Computed values

| Formula | Space group | Case | Functional | Remark | Result | observed |
|---|---|---|---|---|---|---|
| As2La6P3Te | #12 | - | PBEsol | - | N(E) within ~0.4 eV of E_F 0.241 states/eV per atom; arithmetic mean of the Voigt and Reuss shear moduli 42.67 GPa; modulus of elasticity (Hill average) 107.4 GPa; Hill-averaged Poisson ratio 0.258; longitudinal sound velocity v_l (polycrystalline) 4.708 km s⁻¹; polycrystalline transverse sound velocity 2.689 km s⁻¹ | - |
| ZrTiPd2Si2 | R3m | - | HSE06 | - | computed electronic band gap 1.10 eV | - |
| N2YZr | #123 | - | AM05 | - | elastic constant C13 91.01 GPa; elastic constant C33 468.8 GPa; elastic constant C44 144.0 GPa; Hill-averaged Poisson ratio 0.207; longitudinal sound velocity v_l (polycrystalline) 7.959 km s⁻¹; polycrystalline transverse sound velocity 4.838 km s⁻¹ | - |
| sodium bismuth titanate (NaBiTi2O6) | #99 | - | PBEsol | - | ρ 5.750 g/cm3; average nearest-neighbor distance 1.958 Å; unit-cell parameter a 5.407 Å; unit-cell edge length c 4.185 Å; mean Ti-site bond distance (CN = 6) 2.001 Å | Na0.5Bi0.5TiO3 (alloy, rhombohedral perovskite, R3c): density 6.01 g/cm³ (ceramic, X-ray density, powder XRD Rietveld) |
| Hf2RhV3 | #166 | - | r²SCAN+SOC | - | N(E) within ~0.2 eV of E_F 0.576 states/eV per atom | - |
| CaGe2Mg2 | #139 | - | PET-OMat-S (machine-learned potential) | - | arithmetic mean of the Voigt and Reuss shear moduli 21.72 GPa; modulus of elasticity (Hill average) 56.38 GPa; elastic constant C11 89.71 GPa; elastic constant C12 14.44 GPa; elastic constant C13 31.61 GPa; elastic constant C33 84.27 GPa | - |
| BaSr3Au4Sn4 | C2/m | - | PBEsol | - | N(E) within ~0.4 eV of E_F 0.554 states/eV per atom | - |
| Co8MoTaW2 | #156 | - | LAK | doubtful: the average over energy may be far from the value at the Fermi level itself, and can even change the other way | N(E) within ~0.4 eV of E_F 1.342 states/eV per atom | - |
| As2S2Se | #166 | - | r²SCAN+D3(BJ) | - | enthalpy of formation -0.09 eV atom⁻¹ | - |
| AuBa2Ca | #59 | - | PET-OMAD-S (machine-learned potential) | - | volume 42.4 A^3/atom | - |
| calcium iridate (CaIrO3) | #182 | +0.5% biaxial strain in the (0001) plane | CHGNet 0.3.0 (machine-learned potential) | - | E_strained − E_unstrained 0.217 meV atom⁻¹; average in-plane stress (tensile positive) 0.390 GPa | - |
| BiCuO2 | #166 | - | HSE06 | without LO-TO splitting | highest phonon wavenumber at q = 0 (without LO–TO splitting) 626 cm⁻¹ | - |
| AgCu | P4/mmm | -2.25% uniaxial strain along [110] | r²SCAN+D3(BJ) | - | N(E) within ~0.2 eV of E_F 0.275 states/eV per atom; ⟨v_F⟩ 10.51 10⁵ m/s | - |
| AsAuC2Ta4 | #187 | - | r2SCAN | doubtful: the average over energy may be far from the value at the Fermi level itself, and can even change the other way | N(E) within ~0.2 eV of E_F 0.321 states/eV per atom | - |
| Ge7Si | P-4m2 | -2.4% biaxial strain in the (001) plane | GFN1-xTB (tight binding) | - | volume 23.5 A^3/atom | - |
| InScN2 | P-3m1 | P-3m1 order with 25% unlike pairs | N12 | - | volume 13.8 A^3/atom | - |